Computed values

## Al2Se3 monolayer in the α-In2Se3 structural family, relaxed starting from the polar arrangement, bottom metal 4-fold, top metal 6-fold coordinated
r2SCAN+rVV10 results
remark: not checked against measurements
shortest Al-Se bond distance (Al coordination number 4): 2.30 Å
longest Al-Se distance for 4-coordinate Al: 2.43 Å
shortest Al-Se bond distance (Al coordination number 6): 2.48 Å
longest Al-Se distance for 6-coordinate Al: 2.68 Å